Calculated properties

r2SCAN+rVV10 predicts that β-PtI2 (space group P21/c) has a bulk/shear modulus ratio of 1.63, a longitudinal sound velocity vL of 2.08 km/s, a transverse acoustic velocity of 1.21 km/s, a mean acoustic wave velocity of 1.34 km/s, a Debye temperature of 125 K and an amorphous limit of the lattice thermal conductivity of 0.25 W/m-K.
r2SCAN+U gives RaCoPoO6 (space group No. 5) an effective mass of holes in a direction inclined at 13° to [10−1] of 4.8 m_e, a b-axis hole mass mh,b of 8.2 m_e and an effective mass of holes in a direction inclined at 21° to [101] of 30 m_e.
r2SCAN+rVV10 gives NiSnTe4 (space group No. 10) an unscreened Drude plasma frequency ħω_p of 3.49 eV, a minimum Drude plasma frequency over polarization directions of 2.69 eV, a lowest plasmon frequency of 16.88 eV, a negative of the ratio of the real to the imaginary part of the permittivity at 633 nm of 0.26, a solar absorptivity of the opaque material of 39 % and a visible light transmittance of a 10 nm film of 24 %.
r2SCAN+rVV10 predicts that BaZnAs (space group No. 12) has a Zn–As nearest-neighbor distance of 2.50 Å and a Ba–As nearest-neighbor distance of 3.27 Å.
r2SCAN meta-GGA gives Ba3LaAu2Ga6 (space group P6/mmm) a bare plasma frequency ωpl of 3.15 eV, an RMS Fermi velocity of 3.80 ×10⁵ m/s, a resistivity–mean free path product (ρλ) of 22.4 ×10⁻¹⁶ Ω m², a plasma frequency along the direction where it is lowest of 2.55 eV, a maximum plasma frequency of 3.41 eV and a ρ0λ along the best axis of 22.1 ×10⁻¹⁶ Ω m².
r2SCAN meta-GGA predicts that AgHfF5 (space group Immm) has an electron effective mass m* of 0.65 m_e.
r2SCAN meta-GGA predicts that VNiPd2As2 (space group No. 26) has a number of 4s electrons per arsenic atom in filled states of 1.6, a mean energy of the filled arsenic 4s states measured from the Fermi level of -12.54 eV, a number of 4p electrons per arsenic atom in filled states of 3.7 and a mean energy of the filled arsenic 4p states measured from the Fermi level of -4.90 eV.
r2SCAN+rVV10 gives Tl2Y2HfSe6 (space group No. 12) a Hf–Se nearest-neighbor distance of 2.69 Å, an Y–Se nearest-neighbor distance of 2.85 Å and a Tl–Se nearest-neighbor distance of 3.23 Å.
r2SCAN meta-GGA gives Pd5Au2Sn (space group No. 139) a spectral reflectance R(λ) at 450 nm of 57 %, a spectral reflectance R(λ) at 550 nm of 63 %, a spectral reflectance R(λ) at 633 nm of 67 % and a spectral reflectance R(λ) at 650 nm of 67 %.
r2SCAN+U+rVV10 predicts that NiH2I2 (space group No. 12) has a maximum local spin magnetic moment μ_spin within a sphere of 1.52 Bohr magnetons.
r2SCAN+rVV10 gives BiCuSe3 (space group C2/m) a ratio of absorption cross-section to particle volume for a small sphere suspended in water at wavelengths of 400 to 700 nm of 13 μm²/μm³ and a ratio of absorption cross-section to particle volume for a small sphere suspended in water at wavelengths of 700 to 1350 nm of 4.6 μm²/μm³.
r2SCAN meta-GGA predicts that Mg3Ni2AuIn3 (space group No. 189) has an ε′(633 nm) of -0.82 and an imaginary permittivity ε″ at 633 nm of 23.